Simulation summary

| Formula | System | Theory | Remark | Result |
|---|---|---|---|---|
| non-crystalline Ga2O3 | Ga atom (neighbours O at 1.90, 1.90, 1.92, 1.99 and 2.00 Å; nearest metal Ga at 2.84 Å; 3.65 Å from the defect) at an O vacancy (charge +1; the missing O was bonded to 3 Ga; nearest metals Ga at 1.7 Å, Ga at 2.1 Å, Ga at 2.4 Å, Ga at 2.6 Å and Ga at 3.3 Å) | HSE06 on r2SCAN geometries | not checked against measurements; a learned potential made the glass; this method's Ga and In couplings were 30 to 70% too small in two measured radicals; the isotropic part lacks core polarization; this form is never the stable one in HSE06 | isotropic ⁶⁹Ga hyperfine coupling 31.4 MHz; principal ⁶⁹Ga hyperfine value (smallest in size) 29.9 MHz; principal ⁶⁹Ga hyperfine value (middle in size) 30.3 MHz; principal ⁶⁹Ga hyperfine value (largest in size) 34.1 MHz |
| reaction B2(OH)4(g) → HOB(OH)B(O)OH(g) + H(g) | parent molecule: tetrahydroxydiboron | CCSD(T)//ωB97X-D3(BJ) | not checked against measurements | bond dissociation energy at 0 K 4.62 eV |
| amorphous InGaZnO4 (cooled at 270 K/ps) | O atom (neighbours Ga at 1.83 Å (which has 4 O), Ga at 1.93 Å (5 O), Ga at 2.08 Å (5 O)), defect-free, quenched sample 5 | LAK ΔSCF on r2SCAN geometries | not checked against measurements; a learned potential made the glass | core-level O 1s binding-energy shift (relative to its element's mean in the defect-free film) 0.30 eV |
| H atom transfer from adsorbed CH3NH2 to the Si-terminated NiSi2(111) surface, leaving CH2NH2* | - | optB88-vdW//rev-vdW-DF2 | the same calculation in rev-vdW-DF2 missed its lab check | activation barrier from the adsorbed reactant 1.99 eV; energy of the transition state relative to the gas-phase reactant 0.92 eV |
| hydrogen interstitial close to the amorphous SiO2/amorphous InGaZnO4 interface | d = 1.0 Å from interface 1 into a-InGaZnO4, bonding: 1 O (q = +1), 2 Ga (q = -1) | HSE06 hybrid DFT | one site in one model | net spin moment (charge state 0) 1 μB; intrinsic atomic orbital (IAO) charge of the H atom (charge state 0) 0.01 e; largest Hirshfeld spin of one atom, on H (charge state 0) 0.46 μB |
| single Ir atom on free-standing ML h-BN with an B-rich 5-7 tilt grain boundary (B-B bonds, misorientation 21.8°) | at the highest point of the minimum-energy path through the sheet | r2SCAN+rVV10 | - | height above the sheet's mid-plane 0.60 Å; Bader charge of Ir -0.31 e; Hirshfeld moment of Ir 0.61 μB; net spin moment 1 μB; shortest Ir-N distance 1.91 Å; shortest Ir-B distance 1.99 Å |
| isolated system of one neutral lanthanum atom and one neutral lutetium atom | lowest-lying state found, central collision (b = 0), energy in the centre-of-mass frame | scalar-relativistic PBE0 | not checked against measurements | distance of closest approach (at 1000 eV) 0.745 Å; distance of closest approach (at 3000 eV) 0.552 Å |
| aqueous conversion of [YCl(OH)(H2O)6]⁺ (dodecahedral, singlet) to [YCl(OH)(H2O)4]⁺ (octahedral, singlet) | mass-balanced with liquid-phase water | r2SCAN-D4/SMD//B3LYP-D4 with no outer waters | not checked against measurements | standard Gibbs energy change at 25 °C 9.1 kJ/mol |
| amorphous Si3N4 with 4.3 NH2 and 4.3 NH per nm² | reaction [C4H11O3Si]* + Mo(CO)6 → [C4H11O3Si]Mo(CO)5* + CO at a full inhibitor layer of butyltrihydroxysilane (bound by Si(nBu)(OH)3 + NH2* → SiC4H11O3* + NH3; 3.4 per nm²), less one molecule per cell,, 1.16 nm² cell | optB88-vdW//r2SCAN+rVV10 | not checked against measurements; an unconfirmed saddle; its edge-sharing tetrahedra may be unusually reactive; one patch of a glass that a learned potential made; the reference layer relaxed to a lower form; the slab has a lower form | transition-state energy (relative to the separated reactants) 0.30 eV; activation barrier (from the adsorbed state) 1.41 eV |
| wurtzite-type CoO(0001) surface with a bridging OH coverage of 5.7 nm⁻² (model of the native oxide of Co) | tetrakis(dimethylamido)hafnium adsorbed on a full inhibitor layer of acetylacetone (enol) (bound by Hacac + OH* → C5H7O2* + H2O; 2.8 per nm²), 1.40 nm² supercell | HSE06-D3(BJ)//r2SCAN+rVV10 | not checked against measurements | molecular adsorption energy (negative if bound) -0.70 eV |
| free-standing (100) film of 2 cation layers cut from body-centred tetragonal (P42/mnm) AlN | indices based on a 5.3 × 5.3 × 3.1 Å unit cell, bare surfaces | r2SCAN+rVV10 | not checked against measurements; the film left that phase as it relaxed, and what it became depends on the search | effective coordination number in cation layer 1 (counted from the surface, mean of both faces) 3.2 |
| amorphous In-Ga-O with In:Ga = 3:1 | In atom (bonded to 6 O at 2.10 to 2.60 Å), defect-free, melt-quenched sample 2 | HSE06 on r2SCAN geometries | such values missed their lab check, which had only other elements; a learned potential made the glass | quadrupole coupling C_Q of ¹¹⁵In 239 MHz |